Calculated properties

| Compound | Space group | System | Functional | Remark | Result |
|---|---|---|---|---|---|
| gas-phase dissociation HfCpCl → HfCp + Cl | - | - | B2GP-PLYP-D3(BJ)//ωB97X-D3(BJ) | not checked against measurements; a ground state's spin is unsure; spin-contaminated | bond dissociation energy (BDE) at 0 K 5.52 eV |
| substitutional Mg on one Si site 4.2 Å below the Si-terminated TaSi2(10-12) surface | - | - | BEEF-vdW on rescaled rev-vdW-DF2 geometries | the same calculation in rev-vdW-DF2 missed its lab check on pure metals | E_sub (Mg replacing Si, solid Mg and Si as references) 1.60 eV |
| amorphous-phase SiO2 | - | one CH4 molecule, solute at rest in its lowest-energy site in one amorphous cell, centred 3.24 Å from the nearest atom of the solute-free host, minimum solute–host separation r(H–O) = 2.65 Å | r²SCAN+rVV10 | a learned potential made the glass | QTAIM charge of the molecule 0.01 e; internuclear distance of the longest bond in the molecule 1.092 angstrom; maximum displacement d_max of any glass atom 0.05 angstrom; glass strain energy 0.00 eV |
| third TS of the aqueous GaCl2(H2O)-AsH2 + H3PO4 reaction (Ga-As bond-breaking pathway, cluster model of GaAs) | - | 3 further explicit waters, etchant at 1 mol/L, a path on which the metal first binds the new group; at this point: Ga-As breaks | ωB97M-V/SMD//B3LYP-D4 | - | Wiberg bond index of the Ga–As bond to the leaving group 0.28; charge of the central Ga in Knizia's intrinsic atomic orbital scheme 0.97 e; q_IAO(leaving As) 0.22 e |
| aqueous [Sn(H2PO4)(H2O)4]⁺ | - | roughly square pyramidal, singlet, ligand bound by 1 phosphoryl O, protonated at phosphoryl O ×2; ligand, in any protonation state: phosphate | B3LYP-D4/C-PCM with 12 explicit outer waters | - | mean tin–phosphoryl oxygen bond length 2.160 angstrom; average Sn–O_w bond distance 2.589 angstrom; number of hydrogen bonds donated to outer-sphere water molecules 8; number of hydrogen bonds donated to the solute by outer-shell water molecules 5 |
| CHC(CF2)O* → CHC(CF)O* + F* on Cu(111) | - | - | r²SCAN+rVV10//rev-vdW-DF2 | the same calculation in rev-vdW-DF2 missed its lab check | E_TS − E_IS, with the adsorbed reactant as initial state 0.47 eV |
| reaction 3 MoOCl4(g) + SiCl4(g) + 11 H2(g) → Mo3Si(s) + 16 HCl(g) + 3 H2O(g) | - | - | RPBE//rev-vdW-DF2 | this method missed its lab check, putting depositions too far uphill | ZPE-uncorrected reaction energy (electronic energies only) 3.55 eV; Δ_rG at 200 °C, p_i = 1 bar for every gas 0.84 eV; Δ_rG at 300 °C, p_i = 1 bar for every gas 0.16 eV; Δ_rG at 400 °C, p_i = 1 bar for every gas -0.50 eV |
| barium–platinum neutral-atom pair in isolation | - | lowest potential curve found, separated-atom asymptote set to zero | scalar-relativistic MP2 | not checked against measurements; lacks spin-orbit coupling, which matters here | V(r = 2 Å) -2.856 eV; V(r = 2.2 Å) -4.912 eV |
| the Al-terminated θ-CuAl2(110) / 4 atomic planes of bcc W(110) / Al-terminated θ-CuAl2(110) junction | - | listed from the bottom up, matched at 4:11:4 surface cells, strained by up to 3%, each crystal's close-packed rows turned from the last one's by 14° then 14° | r2SCAN meta-GGA | an idealized interface; a lower structure may exist | interlayer spacing (between the W and the upper CuAl2) 2.15 Å; min. interfacial d(W-Al) (W layer to top CuAl2) 2.60 angstrom; min. interfacial d(W-Cu) (W layer to top CuAl2) 2.59 angstrom |
| intermediate in the aqueous cleavage of the Si-O bond of Si(OH)2-O in the ring Si(OH)2O(Si(OH)2O)3 (a cluster model of SiO2) by H3PO4 | - | 3 further explicit waters, etchant at 1 mol/L, associative path; at this point: adduct | B3LYP-D4/C-PCM | - | silicon–oxygen separation along the bond to the leaving group 1.662 angstrom |
| polar orthorhombic HfO2 (No. 29) with 3.12% of the anions replaced by N and 1.56% of the O sites vacant to balance charge | - | epitaxial (001) film, in-plane biaxial strain of +2%, Hf32O61N2 supercell | r2SCAN meta-GGA | not checked against measurements | lattice constant a 5.347 angstrom; b lattice parameter 5.133 angstrom; lattice parameter c 5.022 angstrom |
| short-circuited metal-insulator-metal stack (metal: Pt(111), insulator: wurtzite Zn0.67Mg0.33O(0001)) | - | 8-cation-plane alloy film, zigzag-chain minority-cation order, Pt (fcc) strained to match, abrupt contacts, single-domain state, planes indexed from the contact P points away from | r²SCAN+rVV10 | not checked against measurements | out-of-plane polar cation–anion displacement in cation layer 7 0.62 angstrom; out-of-plane polar cation–anion displacement in cation layer 8 0.68 angstrom |
| reactant complex (RC) of the silylation CoCl2(g) + SiH4(g) → Co(SiH3)Cl(g) + HCl(g) | - | spin-3/2 state | ωB97M-V//ωB97X-D3(BJ) | not checked against measurements | relative enthalpy at 298 K (vs. separated reactants) -23.1 kJ/mol |
| Cl at the Ta-terminated Cu(111)/B1-TaN(111) coincidence interface | - | one solute per 0.72 nm² of interface, lattice-matched at 13:9 surface cells with a 13.9° twist, mismatch strain of -2.3% and -2.3% taken up by TaN | r2SCAN meta-GGA | not checked against measurements; an idealized interface, with no sites tried inside the TaN; the partner has distorted; the conductor would break within itself first | E_seg,FS (solute, bulk Cu substitutional site to Cu fracture surface, negative if bound) -3.80 eV |
| BP | F-43m | non-dissociated screw dislocation, Burgers vector 1/2⟨110⟩, line along ⟨110⟩, core structure: glide set, reconstructed with a double period, dipole array with cores 16 Å apart | HSE06 on r²SCAN geometries | this method missed its lab check | highest occupied level relative to the bulk VBM (bulk band gap 1.96 eV) 0.16 eV; lowest unoccupied level relative to the bulk VBM (bulk band gap 1.96 eV) 1.66 eV |
| clean W(110) vs. a-Si3N4 bearing 4.3 NH2/nm² and 4.3 NH/nm² | - | initial uptake of HfCl4 after the inhibitor 1-hexyne (100 Pa; a layer with a one-molecule gap in each cell wherever it stays), precursor supplied at 10 Pa | transition-state theory on rev-vdW-DF2//r²SCAN+rVV10 (no better than guessing on published processes) | this method missed its lab check on sticking probabilities; first steps on ideal surfaces, not a film's selectivity; one patch of a glass that a learned potential made; the limits are for a further step that takes 1 s or no time; the slab has a lower form; this approach missed its lab check on selectivity; uptake on Si3N4 may be too high; uptake on W(110) is rough | lower limit of the common logarithm of the W(110)-to-Si3N4 uptake-rate ratio at 250 °C -17.9; lower limit of the common logarithm of the W(110)-to-Si3N4 uptake-rate ratio at 350 °C -17.8; upper limit of log10(R_W(110)/R_Si3N4) for uptake at 250 °C -16.1; upper limit of log10(R_W(110)/R_Si3N4) for uptake at 350 °C -14.2 |
| tetragonal (P42/nmc) HfO2 with Zr on 50% of the cation sites, with the dopants filling adjacent cation planes in turn, normal to the polar phase's a axis | - | stress-free, Hf16Zr16O64 cell | r²SCAN+rVV10 | this method missed its lab check | total energy relative to the ferroelectric orthorhombic phase (Pca21) 54.2 meV per formula unit |
| bare Cu(111) versus amorphous SiO2 with 4.1 OH per nm² | - | initial uptake of HfI4 after the inhibitor trimethoxy(propyl)silane (100 Pa; a layer with a one-molecule gap in each cell wherever it stays), precursor at 10 Pa | transition-state theory on optB88-vdW//r²SCAN+rVV10 (no better than guessing on published processes) | r2SCAN+rVV10 missed its lab check on sticking probabilities; first steps on ideal surfaces, not a film's selectivity; one patch of a glass that a learned potential made; the reference surface relaxed to a lower form; the slab has a lower form; this approach missed its lab check on selectivity; uptake on Cu(111) may be too high | log10(R_Cu(111)/R_SiO2) for uptake at 150 °C 0.0; log10(R_Cu(111)/R_SiO2) for uptake at 250 °C 0.0; log10(R_Cu(111)/R_SiO2) for uptake at 350 °C -0.8 |
| alpha-Al2O3 | R-3c | As on Al's site, charge +2, atom: O with 1 As at 1.80 Å and 3 Al at 1.93 to 2.12 Å, 1.8 Å from the defect | PBEsol ΔSCF on r²SCAN geometries | such values missed their lab check | O 1s binding energy shift with respect to the pristine bulk 1.62 eV |
| N dangling bond (backed by two Si and one Ga) with added H near the interface of Si3N4 on the polar faces of GaN | - | GaN(0001)/a-Si3N4, Ga face, interface 1, distance 1.4 Å into a-Si3N4 | r2SCAN meta-GGA | one site in one model; a lower structure may be missing; not checked against measurements | H binding energy E_b (free-atom reference, E_F at the GaN VBM, positive = bound) 4.99 eV; hydrogen binding energy referenced to the isolated atom (Fermi energy at the center of the GaN bandgap, positive if favorable) 3.81 eV; BE w.r.t. free H atom (positive = bound, E_F at GaN CB edge) 2.62 eV |
| formation of cyclo[CH2CH2CHCHCH]* and H* from cyclo[CH2CH2CH2CHCH]* on the Ru(0001) facet | - | - | harmonic transition-state theory on r²SCAN+rVV10//rev-vdW-DF2 | the same calculation in rev-vdW-DF2 missed its lab check on barriers | log10 k_f(200 °C) in s⁻¹ 11.8; log10 k_f(300 °C) in s⁻¹ 12.0; log10 k_f(400 °C) in s⁻¹ 12.2; log10 of the site-normalized backward rate constant in s⁻¹ at unit coverages, 300 °C 7.1; log10 of the reactive sticking probability at 300 °C 0.0 |
| monoclinic ZrO2 | P2_1/c | carbon–titanium defect pair (C_O–Ti_Zr), charge +2, at a 3-fold site of O, C1 symmetry, atom: the defect's C, with 2 O, 1 Ti and 2 Zr as neighbours | r2SCAN meta-GGA | - | highest single-atom vibrational wavenumber with all other atoms frozen 800 cm⁻¹; single-atom vibrational frequency along the axis of intermediate stiffness with all other atoms frozen 682 cm⁻¹; ν̃_E (softest axis, all other atoms fixed) 516 cm⁻¹ |
| AuCu3-type MgPd3 | - | - | HSE06 hybrid DFT | not checked against measurements; this method has a lower state, which isn't used | Sharvin conductance per unit area through the (001) plane 0.774 ×10¹⁵ S/m²; Sharvin conductance per unit area through the (110) plane 0.827 ×10¹⁵ S/m²; Sharvin conductance per unit area through the (111) plane 0.824 ×10¹⁵ S/m²; ⟨G/A⟩ in the ballistic limit, averaged over all plane normals 0.811 ×10¹⁵ S/m² |
| gas-phase reaction GeMe3(nPr) → GeHMe3 + propene | - | - | transition-state theory on ωB97M(2)//PBE0-D3(BJ) | not checked against measurements | log10 k∞ (s⁻¹) at 200 °C -29.1; log10 k∞ (s⁻¹) at 300 °C -21.6; log10 k∞ (s⁻¹) at 400 °C -16.3 |